DFT results

- P substituting for Si at the (112)[1-10] symmetric tilt grain boundary in C11b WSi2, one solute atom per 0.82 nm²: RPBE (remark: not checked against measurements) Rice-Wang embrittlement energy per solute atom, signed negative for embrittlers and positive for cohesion enhancers, solute at its lowest-energy site on either fracture surface -0.43 eV